DFT results

Q: What does HSE06 give for a (101)-oriented surface of Ti3MoCu2 in #123 (11.8 Å film) (remark: doubtful: the k-mesh, or the interpolation on it, may be too coarse)?
A: The density of electronic states g(E) within roughly 0.2 eV on either side of the Fermi level is 0.685 states/eV per atom.

Task: estimate the r2SCAN+D3(BJ) result for V_W[0] (site 3 of 4) in TaW4MoN6 in #156 (48-atom cell, from the pure elements).
Answer: formation enthalpy 1.21 eV

Task: estimate the LDA result for the (101) surface of Ti3Ru2 in P4/mmm (6.0 Å film) (remark: doubtful: it includes the strain energy of another functional's geometry).
Answer: γ_surf 3.17 J m-2

Q: What does PBEsol+DMFT give for a (11-20)-oriented surface of LaFeSi2 in #166 (5.9 Å film)?
A: The max. long-lived d moment (PM state) is 1.244 Bohr magnetons, the max. d-shell μ_inst is 2.022 Bohr magnetons and the quasi-particle mass in units of the bare band mass is 2.022.

Q: What does PBEsol give for Au_Pt (next to 3 Pt and 9 Rh) in Rh7Pt5 in #12 (20% Au)?
A: The density of electronic states g(E) within roughly 0.4 eV on either side of the Fermi level is 1.562 states/eV per atom.

Task: estimate the PBEsol result for Pd2CuIn4 in #166.
Answer: density of electronic states g(E) within roughly 0.4 eV on either side of the Fermi level 0.428 states/eV per atom

Task: estimate the r²SCAN result for Ir2Rh7 in #162.
Answer: density of electronic states g(E) within roughly 0.4 eV on either side of the Fermi level 1.223 states/eV per atom

Task: estimate the SG4 result for the (001) surface of Ta2Pt4Ni3 in C2/m (15.1 Å film) (remark: doubtful: it includes the strain energy of another functional's geometry).
Answer: γ_surf 2.76 J m-2

Q: What does r²SCAN give for Pb_In (site 7 of 7) in In7GaP6As2 in #156 (1 in 21)?
A: The a-axis length is 4.181 Å, the lattice parameter c is 27.45 Å, the mean dopant–neighbour distance over the 4 closest atoms is 2.686 Å and the relative change in mean atomic volume is 0.978 %.

Q: What does HSE12s give for LaCo4B in P6/mmm (remark: doubtful: it relaxed to a cell whose proportions differ from the given one's by over 8%)?
A: The density of electronic states g(E) within roughly 0.4 eV on either side of the Fermi level is 0.460 states/eV per atom, the spin polarisation near the Fermi level is -14.42 % and the largest local magnetic moment (spin contribution) is 2.527 Bohr magnetons.

Task: estimate the PBEsol result for Ag3AuSn4Sb4 in #7.
Answer: mean atomic volume 24.4 Å³ per atom

Task: estimate the PBEsol result for CdHg2Zn3Te6 in P31m (remark: doubtful: the gap is so narrow that the bands may be inverted).
Answer: mh* (harmonic average over directions) 0.077 m0

Task: estimate the HSE06 result for a (001)-oriented surface of BaAg2GeS4 in #23 (4.0 Å film).
Answer: γ_surf 0.33 J m-2

Task: estimate the r2SCAN+rVV10+SOC result for In4Sb3Se in #121.
Answer: density of electronic states g(E) within roughly 0.4 eV on either side of the Fermi level 0.296 states/eV per atom

Q: What does HSE06 give for La_i[0] in La4BiAsSe2 in #10 (32-atom cell)?
A: The density of electronic states g(E) within roughly 0.4 eV on either side of the Fermi level is 0.373 states/eV per atom.

Q: What does HSE06 give for SnSi4Ge4C in #8?
A: The E_f is 0.23 eV/atom.

Q: What does r2SCAN+rVV10 give for ThNAt in P4/nmm?
A: The calculated minimum direct energy gap is 2.919 eV.

Task: estimate the r2SCAN+SOC result for a (001)-oriented surface of ZrIr2Si in #63 (13.8 Å film).
Answer: work function Φ 4.50 eV

Task: estimate the PBEsol result for a (100)-oriented surface of ZrRhPdAl in #119 (8.3 Å film).
Answer: work function Φ 4.03 eV

Q: What does r2SCAN+rVV10 give for the (11-20) surface of LaNi2Ga in R-3m (12.4 Å film)?
A: The density of electronic states g(E) within roughly 0.2 eV on either side of the Fermi level is 0.644 states/eV per atom.

Q: What does HSE06 give for Co_Cu in AuCu3 in #194 (1 in 18)?
A: The substitution energy is 0.06 eV.

Q: What does PBEsol give for Ba6Pd2Zn in P-31m?
A: The mean atomic volume is 44.4 Å³ per atom.

Q: What does r2SCAN+rVV10 give for Rb substituting for Ba in BaAg2BiAs in P4/nmm (1 in 8) (remark: doubtful)?
A: The substitution energy is 1.82 eV.

Q: What does HISS give for La_W in WAl5 in #182 (1 in 8)?
A: The density of electronic states g(E) within roughly 0.4 eV on either side of the Fermi level is 0.203 states/eV per atom.